Simulation summary

r2SCAN+rVV10 gives the reaction O-H* + MoCl5 → O-MoCl4* + HCl at a full inhibitor layer of (dimethylamino)trimethylsilane (bound by SiMe3(NMe2) + H* → SiC3H9* + C2H7N; 2.8 per nm²) on Cu2O(100) with 5.6×10¹⁴ cm⁻² bridging OH (copper native oxide model) (1.43 nm² cell) (remark: not checked against measurements; an unconfirmed saddle; its electronic state is in doubt; the adsorbed precursor is ionized, so this holds only at about one per cell) an activation barrier from the adsorbed state of 2.05 eV.
optB88-vdW//r2SCAN+rVV10 gives the reaction N-H* + Hf(MeCp)2Me(OMe) → N-Hf(MeCp)2Me* + MeOH (with that N pulled off the surface, so that the unit has no bond to the surface; Hf(MeCp)2Me(OMe) = methoxo(methyl)bis(methylcyclopentadienyl)hafnium) on AlN(0001) surface terminated by NH2 on three quarters of the top Al and by NH3 on the remaining quarter (1.00 nm² cell) (remark: r2SCAN+rVV10 missed its lab check on barriers; a higher saddle may lie on the way; the polar slab has an unscreened field) an activation barrier from the adsorbed state of 2.33 eV and a ΔE‡ relative to the separated reactants of 1.28 eV.
rev-vdW-DF2//r2SCAN+rVV10 gives the etch step *ZnCl + HCl(g) → *ZnCl-Cl + H (on 1 O) (HCl splitting its H-Cl bond; once the site has reacted with 1 HCl) on bare amorphous InGaZnO4 (at a site with one Zn that starts bonded to O at 1.96, O at 1.97, O at 2.05 and Cl at 2.30 Å, 1.16 nm² cell) (remark: not checked against measurements; a barrierless path may exist; one patch of a glass that a learned potential made; the reference surface relaxed to a lower form) an activation energy from the adsorbed state of 0.20 eV, a saddle-point energy relative to the separated-reactant asymptote of -0.27 eV and an E_a (reverse) of 0.51 eV.
r2SCAN+rVV10 predicts that the ligand transfer F* + SOCl2 → Cl* + SOFCl, which hands Cl to a top Hf atom (originally bonded to 5 F and 1 O) on amorphous HfO2 with 6.7 F/nm² (1.19 nm² cell) (remark: this method missed its lab check on barriers; a higher saddle may lie on the way; a lower path may exist; one patch of a glass that a learned potential made; the barrier may be largely the molecule's release from another site; the surface is metastable, as it has a lower form) has an activation energy from the adsorbed state of 1.26 eV, a saddle-point energy relative to the separated reactants of 0.32 eV, an E_TS − E_products(ads) of 0.42 eV and an E_a,overall (largest rise from any state to a later one, incl. desorption) of 1.26 eV.
ωB97M-V//r2SCAN+rVV10 gives the reaction N-H* + Mo(NMe2)4 → N-Mo(NMe2)3* + HNMe2 (Mo(NMe2)4 = tetrakis(dimethylamido)molybdenum) on amorphous Si3N4 with 4.3 NH2 and 4.3 NH per nm² (1.16 nm² cell) (remark: r2SCAN+rVV10 missed its lab check on barriers; its edge-sharing tetrahedra may be unusually reactive; one patch of a glass that a learned potential made; the adsorbed and transition states count from slightly different forms of the surface; the slab has a lower form) an activation barrier from the adsorbed state of 0.79 eV.
r2SCAN+rVV10 predicts that the reaction Si-O + NH3 → Si-NH2 + H-O of one molecule with one Si-O bond in fluorinated silicate glass (SiOF) containing 7 at.% F (Si36F8O68 cell) (at the bond with the lowest transition state found) (remark: barely checked against measurements; the glass is a bond-switching model; probably about 0.2 eV too low, to judge by coupled cluster on molecules; includes the molecule's move from another atom, where it may react more easily) has a reaction barrier measured from the molecule's most stable state beside the bond of 0.86 eV.
ωB97M-V//r2SCAN+rVV10 gives the reaction Ru(CO)3(tmm·H)* + H2 → RuH(CO)3* + tmm·H2 on hydroxylated monoclinic ZrO2(-111), with 4.5 bridging OH per nm², carrying the product of O-H* + Ru(tmm)(CO)3 → O-Ru(CO)3(tmm·H)* (1.33 nm² cell) (remark: not checked against measurements) an activation barrier from the adsorbed state of 1.49 eV, a ΔE‡ relative to the separated reactants of 1.33 eV, an energy change of reaction from isolated reactants to adsorbed products of -0.69 eV, a net reaction energy with reactants and products at infinite separation of 0.61 eV, a net reaction energy with reactants and products at infinite separation and the surface annealed of -0.75 eV and a gaseous product desorption energy of 1.30 eV.
r2SCAN+rVV10 gives the reaction Hthd → thd* + H* (by O-H scission; Hthd = 2,2,6,6-tetramethyl-3,5-heptanedione (enol)) on amorphous Al2O3 with 7.2×10¹⁴ OH/cm² (2.22 nm² cell) (remark: this method missed its lab check on barriers; one patch of a glass that a learned potential made; the slab has a lower form) an activation barrier from the adsorbed state of 0.83 eV and a ΔE‡ relative to the separated reactants of -0.65 eV.
RPBE//r2SCAN+rVV10 predicts that the etch step *TaCl + *Cl → TaCl2(g) (the Ta is an adatom, and takes Cl from the terrace) on Ta(110) whose terrace holds 3.3 Cl atoms per nm² (1.23 nm² cell) (remark: not checked against measurements) has an activation energy of 0.27 eV and an E_TS − E_products(ads) of 0.56 eV.
r2SCAN+rVV10 predicts that the etch step (*O)3SnF + HF(g) + H2O(g) → (*O)2SnF2···*OH + H2O(g) (HF adding across the Sn-O back bond, with H2O as the proton's relay; Sn in place of the reacting Si atom) on hydroxylated α-cristobalite SiO2(101) (4.9 OH/nm², single silanols) (1.63 nm² cell) (remark: this method missed its lab check on barriers; no saddle was found; the barrier from the intact adsorbed state is unknown) has an activation barrier with respect to the path's initial configuration of 0.00 eV and an effective activation energy E_a,eff (largest rise from any state to any subsequent state, desorption included) of 0.88 eV.
rev-vdW-DF2//r2SCAN+rVV10 predicts that the reaction O-H* + MoOCl4 → O-MoCl4(OH)* on amorphous Si2N2O with 1.7 NH2, 3.4 OH and 3.4 NH per nm² (1.18 nm² cell) (remark: r2SCAN+rVV10 missed its lab check on barriers; a higher saddle may lie on the way; its edge-sharing tetrahedra may be unusually reactive; one patch of a glass that a learned potential made; the slab has a lower form) has an activation barrier from the adsorbed state of 0.63 eV and a ΔE‡ relative to the separated reactants of -0.34 eV.
HSE06-D3(BJ)//r2SCAN+rVV10 predicts that the ligand transfer F* + SiCl4 → Cl* + SiFCl3, which hands Cl to a top Zn atom (originally bonded to 5 F) on (110)-oriented ZnF2 surface (1.65 nm² cell) (remark: r2SCAN+rVV10 missed its lab check on barriers) has an activation energy from the adsorbed state of 0.65 eV, a saddle-point energy relative to the separated reactants of -0.11 eV, an E_TS − E_products(ads) of 0.85 eV and an E_a,overall (largest rise from any state to a later one, incl. desorption) of 0.65 eV.
ωB97M-V//r2SCAN+rVV10 with a CCSD(T) cluster correction predicts that the reaction Si-H* + BCl3 → Si-BCl2* + HCl (ligand exchange on a hydrogen-ended surface) on H-passivated Si(100)-(2×1), each dimer atom bonded to one H (1.18 nm² cell) (remark: not checked against measurements) has an activation energy from the adsorbed state of 1.72 eV, a ΔE_TS with reactants at infinite separation as reference of 1.40 eV, a barrier for the back reaction of the adsorbed products of 1.09 eV and an E_a,overall incl. desorption (largest energy increase from any state to a later one) of 1.72 eV.
HSE06-D3(BJ)//r2SCAN+rVV10 predicts that the reaction Si-H* + AlMe3 → Si-AlMe2* + CH4 (ligand exchange on a hydrogen-ended surface) on Si0.5Ge0.5(100)-(2×1), with one H on each dimer atom (1.22 nm² cell) (remark: not checked against measurements; one random arrangement of the alloy) has an activation energy from the adsorbed state of 0.95 eV, a ΔE_TS with reactants at infinite separation as reference of 0.31 eV, a barrier for the back reaction of the adsorbed products of 1.40 eV and an E_a,overall incl. desorption (largest energy increase from any state to a later one) of 0.95 eV.
r2SCAN on r2SCAN+rVV10 geometries gives the reaction Si-C + HCl → Si-Cl + H-C of one molecule with one Si-C bond in hydrogenated amorphous SiCN with 39 atomic percent hydrogen (simulated as Si36N22C28H54) (at the bond with the lowest transition state found) (remark: barely checked against measurements; the glass is a bond-switching model; probably about 0.2 eV too low, to judge by coupled cluster on molecules; the molecule may have easier ways to react) a reaction barrier measured from the molecule's most stable state beside the bond of 0.30 eV.
optB88-vdW//r2SCAN+rVV10 predicts that the reaction C4H10O3P* + H2O → BuPO3H2 + OH* at a full inhibitor layer of butylphosphonic acid (bound by BuPO3H2 + OH* → PC4H10O3* + H2O; 3.4 per nm²) on amorphous TiO2 with 4.1×10¹⁴ OH/cm² (1.46 nm² cell) (remark: r2SCAN+rVV10 missed its lab check on layers' densities and losses; an unconfirmed saddle; one patch of a glass that a learned potential made; the products lie above the transition state; the saddle covers only an earlier part of the step; the saddle covers only part of the step; the top comes before the co-reactant splits) has an activation barrier from the adsorbed state of 0.77 eV and a ΔE‡ relative to the separated reactants of 0.07 eV.
r2SCAN+rVV10 gives the reaction MoO2Cl2 → MoOCl2* + O* at a full inhibitor layer of acetic acid (bound by AcOH → C2H3O2* + ½ H2; 7.6 per nm²), less one molecule per cell, on pristine Ru(0001) (1.57 nm² cell) (remark: not checked against measurements; an unconfirmed saddle; the adsorbed precursor is ionized, so this holds only at about one per cell) an activation barrier from the adsorbed state of 0.29 eV.
r2SCAN+rVV10 gives the reaction (O)2GaMe* + H2O → (O)2Ga(OH)* + CH4 (co-reactant's ligand exchange; following O-H* + GaMe3 → O-GaMe2* + CH4 and then O-H* + O-GaMe2* → (O)2GaMe* + CH4; the grafted Ga is bonded to two O and two OH of the surface) on hydroxyl-covered β-Ga2O3(010) surface bearing 5.8 terminal and 5.8 bridging OH groups nm⁻² (1.37 nm² cell) (remark: this method missed its lab check on barriers; a higher saddle may lie on the way; a lower path may exist; the barrier may be largely the molecule's release from another site) an activation energy from the adsorbed state of 1.48 eV, a ΔE_TS with reactants at infinite separation as reference of 0.26 eV and a barrier for the back reaction of the adsorbed products of 1.04 eV.
r2SCAN+rVV10 predicts that the reaction Ga(C2H5)3(g) → Ga(C2H5)2* + C2H5* (dissociative adsorption; Ga(C2H5)2 goes to the P atom and C2H5 to the In atom) at the two atoms of one dimer (bare In and bare P) on clean InP(001)-2×4 with mixed dimers (2.77 nm² cell) (remark: this method missed its lab check on barriers; a lower path may exist) has an activation energy from the adsorbed state of 0.47 eV, a ΔE_TS with reactants at infinite separation as reference of -0.67 eV and an energy barrier of the reverse step of 0.72 eV.
RPBE//r2SCAN+rVV10 predicts that the reaction NH2(g) + H* → NH3(g) (abstraction by a radical) at a surface C atom at a step's edge on stepped H-terminated 4H-SiC(0001) surface with bilayer-high steps (2.62 nm² cell) (remark: r2SCAN+rVV10 missed its lab check on barriers) has an activation energy from the adsorbed state of 0.30 eV, a ΔE_TS with reactants at infinite separation as reference of 0.29 eV, a barrier for the back reaction of the adsorbed products of 0.77 eV and an E_a,overall incl. desorption (largest energy increase from any state to a later one) of 0.30 eV.
RPBE//r2SCAN+rVV10 gives the reaction SiH4(g) → SiH3* + H* (dissociative adsorption) at the two atoms of one dimer (bare Si and bare Si) on clean Si(001)-2×1, with one Ga atom in the nearest like top site that isn't bonded to the site (2.36 nm² cell) (remark: r2SCAN+rVV10 missed its lab check on barriers) an activation energy from the adsorbed state of 0.20 eV, a ΔE_TS with reactants at infinite separation as reference of 0.35 eV, an energy barrier of the reverse step of 2.06 eV and a maximum uphill energy along the reaction pathway, from any state to any later one of 0.35 eV.
rev-vdW-DF2//r2SCAN+rVV10 gives the reaction Mo(cht)(CO)3 → Mo(cht)(CO)2* + CO* (Mo(cht)(CO)3 = tricarbonyl(cycloheptatriene)molybdenum) on pristine TiN(100) (1.16 nm² cell) (remark: r2SCAN+rVV10 missed its lab check on barriers; the adsorbed molecule has a nearly broken bond) an activation barrier from the adsorbed state of 1.27 eV.
optB88-vdW//r2SCAN+rVV10 gives the reaction MoO2Cl2 → MoOCl2* + O* on unpassivated (111)-oriented CoSi2 with a terminal Si-Co-Si trilayer (1.10 nm² cell) (remark: r2SCAN+rVV10 missed its lab check on barriers; a higher saddle may lie on the way; other bonds change too; the adsorbed molecule has a nearly broken bond) an activation barrier from the adsorbed state of 0.75 eV.
r2SCAN+rVV10 predicts that the reaction Ru(EtCp)(NC4H4) → Ru(NC4H4)* + EtCp* (Ru(EtCp)(NC4H4) = (ethylcyclopentadienyl)(pyrrolyl)ruthenium) on bare Cu(111) (0.88 nm² cell) (remark: this method missed its lab check on barriers; a lower, reacted state exists; crowded by its periodic images; the saddle may be that of another motion) has an activation barrier from the adsorbed state of 2.41 eV.
rev-vdW-DF2//r2SCAN+rVV10 gives the reaction O-H* + MoOF4 → O-MoF4(OH)* on amorphous Ta2O5 with 4.7×10¹⁴ OH/cm² (1.27 nm² cell) (remark: r2SCAN+rVV10 missed its lab check on barriers; a lower path may exist; a proton moves first, over the path's highest saddle; includes a surface proton's move; one patch of a glass that a learned potential made; other bonds change too; the slab has a lower form) an activation barrier from the adsorbed state of 0.31 eV.
HSE06-D3(BJ)//r2SCAN+rVV10 with a CCSD(T) cluster correction gives the etch step (*Ge)SiH2F + H2O(g) → *GeH + SiH2F(OH)(g) (H2O breaking the last Si-Ge back bond) on (111) surface of germanium with every outermost atom terminated by a single hydrogen atom (1.25 nm² cell) (remark: r2SCAN+rVV10 missed its lab check on barriers) an activation energy from the adsorbed state of 1.17 eV, a saddle-point energy relative to the separated-reactant asymptote of 0.94 eV, a transition-state energy relative to the adsorbed products of 1.89 eV and an effective activation energy E_a,eff (largest rise from any state to any subsequent state, desorption included) of 1.17 eV.
r2SCAN+rVV10 gives the reaction AsH3(g) → AsH2* + H* (dissociative adsorption) at the two atoms of one dimer (bare Si and bare Si) on clean Si(001)-2×1, with one P atom in the nearest like top site that isn't bonded to the site (2.36 nm² cell) (remark: this method missed its lab check on barriers; the adsorbed state is at another site) an activation energy from the adsorbed state of 0.64 eV.
optB88-vdW//r2SCAN+rVV10 predicts that the reaction SiMe3(NMe2) → SiMe3* + NMe2* (with further changes of bonds; SiMe3(NMe2) = (dimethylamino)trimethylsilane) on Co(0001) with 1 ML of H in fcc hollow sites (0.84 nm² cell) (remark: r2SCAN+rVV10 missed its lab check on barriers) has an activation barrier from the adsorbed state of 2.56 eV and a ΔE‡ relative to the separated reactants of 1.79 eV.
r2SCAN+rVV10 gives the reaction MoO2Cl2 → MoOCl2* + O* (dissociative adsorption) on bare W(110) (1.13 nm² cell) (remark: this method missed its lab check on barriers; a barrierless path may exist; a higher saddle may lie on the way; a lower path may exist; a structure isn't fully relaxed; the saddle covers only a later part of the step) a barrier height with respect to the start of the path of 0.02 eV, a ΔE_TS with reactants at infinite separation as reference of -5.29 eV and an energy barrier of the reverse step of 0.14 eV.
r2SCAN+rVV10 predicts that the etch step *AlCl2 + *Cl → AlCl3(g) (the Al is an adatom, and takes Cl from the terrace) on Al(111) with 0.9 Cl per nm² on its terrace (1.10 nm² cell) (remark: not checked against measurements) has an activation energy of 0.11 eV, an E_TS − E_products(ads) of 0.44 eV and an E_a,overall (largest rise from any state to a later one, incl. desorption) of 1.19 eV.
rev-vdW-DF2//r2SCAN+rVV10 gives the ligand transfer F* + BCl3 → Cl* + BFCl2, which hands Cl to a top Mg atom (originally bonded to 5 F) on MgF2(110) (1.58 nm² cell) (remark: r2SCAN+rVV10 missed its lab check on barriers; no saddle was found; the ligand ends on another atom) an activation energy from the adsorbed state of 0.46 eV.